## Mg3Se5Zn2 (I4/mmm)
GGA-PBEsol results
remark: without LO-TO splitting
highest Γ-point phonon frequency: 256 cm⁻¹

## ferroelectric lithium metatantalate (R3c)
r²SCAN results
remark: doubtful
m_h* (harmonic average over directions): 1.862 m_0

## ClMg2P (R3m), +2.4% (0001) biaxial strain
HSE06@PBE results
computed band gap E_g: 1.03 eV

## Mo3Te8W (Pm), +1% strain applied along the [010] axis
PBE+D3(BJ) results
average volume per atom: 24.5 Å³ per atom

## MgTe2Zn (P3m1)
r²SCAN results
remark: doubtful: it includes the strain energy of another functional's geometry
formation energy from the elements: -0.80 eV/atom

## CHfNZr (P4/mmm)
GGA-PBEsol results
density: 10.20 g cm⁻³
nearest-neighbor distance averaged over all atoms: 2.289 Å
a: 3.243 Å
unit-cell edge length c: 4.579 Å
average of the 6 shortest interatomic distances from the Hf site: 2.292 Å

## half-Heusler YAuSn (F-43m)
GGA-PBEsol results
incompressibility: 91 GPa

## InNa3 (Fm-3m)
LDA+SOC results
DOS within ~0.2 eV of E_F: 0.575 states/eV per atom
average band velocity magnitude at E_F: 6.210 10⁵ m/s